First-principles data

Formula & Symmetry & System & Functional & Result \\
\hline
NbMo$_8$ & I4/mmm & (1 1 0) surface, slab thickness = 20.0 Å & LDA & mean density of states in a window of roughly ±0.2 eV centred on E$_F$ 0.694 states/eV per atom \\
Hf2Ni3CuAl2 & P3m1 & (11-20) surface, 8.2 Å film & r2SCAN & mean density of states in a window of roughly ±0.2 eV centred on E$_F$ 0.633 states/eV per atom \\
MoIr$_5$ & C2/m & - & PBEsol & mean density of states in a window of roughly ±0.2 eV centred on E$_F$ 0.722 states/eV per atom; Voigt–Reuss–Hill shear modulus 233.7 GPa; E$_{Hill}$ 579.7 GPa; ν (Hill average) 0.240; v$_L$ (polycrystal) 5.758 km/s; v$_t$ (polycrystal) 3.367 km/s \\
Ru$_2$Co$_3$Ni & P3m1 & (11$\bar{2}$0) surface, slab thickness = 5.2 Å & PBEsol & mean density of states in a window of roughly ±0.2 eV centred on E$_F$ 1.438 states/eV per atom; electron spin polarization in an energy window around E$_F$ -39.19 %; maximum atom-resolved spin moment 1.909 Bohr magnetons \\
CaScCu$_2$Ge$_2$ & P$\bar{3}$m1 & (11$\bar{2}$0) surface, slab thickness = 4.2 Å & r2SCAN+SOC & mean density of states in a window of roughly ±0.2 eV centred on E$_F$ 0.581 states/eV per atom \\
CaLaCo$_4$P$_4$ & P4/mmm & (1 0 1) surface, slab thickness = 14.2 Å & vdW-DF-C09 & mean density of states in a window of roughly ±0.2 eV centred on E$_F$ 0.651 states/eV per atom; electron spin polarization in an energy window around E$_F$ 11.24 %; maximum atom-resolved spin moment 0.544 Bohr magnetons \\
TiNb2CN2 & I4/mmm & (110) surface, 8.7 Å film & PBEsol & mean density of states in a window of roughly ±0.2 eV centred on E$_F$ 0.423 states/eV per atom \\
Ta4W3 & Cm & (010) surface, 6.4 Å film & PBEsol & mean density of states in a window of roughly ±0.2 eV centred on E$_F$ 1.125 states/eV per atom \\
Y3PdZn3Si2 & P-62m & (10-10) surface, 17.6 Å film & HSE06 & mean density of states in a window of roughly ±0.2 eV centred on E$_F$ 0.319 states/eV per atom \\
Rh4PtGa5 & P4/mmm & (110) surface, 8.3 Å film & HSEsol & mean density of states in a window of roughly ±0.2 eV centred on E$_F$ 0.306 states/eV per atom \\
Ni$_3$AuSn$_6$ & R$\bar{3}$m & - & r2SCAN & mean density of states in a window of roughly ±0.2 eV centred on E$_F$ 0.349 states/eV per atom \\
RuTlTeO$_6$ & P312 & (11$\bar{2}$0) surface, slab thickness = 7.9 Å & mTASK & mean density of states in a window of roughly ±0.2 eV centred on E$_F$ 0.248 states/eV per atom; electron spin polarization in an energy window around E$_F$ 10.34 %; maximum atom-resolved spin moment 1.883 Bohr magnetons \\